DFT results

MoRh8 (I4/mmm) by MACE-MPA-0 (machine-learned potential) => bulk modulus B 276 GPa